Simulation summary

ordered Cd$_{0.5}$Zn$_{0.5}$O (space group Pmn2$_{1}$), (100) facet, 8.5 Å film by PBEsol -> surface energy 0.84 J/m²
AsGaNiPd (space group Pmn2$_{1}$), (010) facet, 16.9 Å film by r2SCAN+rVV10 -> surface energy 1.63 J/m²
AuMnZn$_{2}$ (space group P4/mmm), (110) facet, 3.9 Å film by PET-OMat-S (machine-learned potential) -> surface energy 1.00 J/m²
W, (110)-oriented slab, about 11 Å thick, with Ag for the outermost W by PBE -> computed band gap 0.00 eV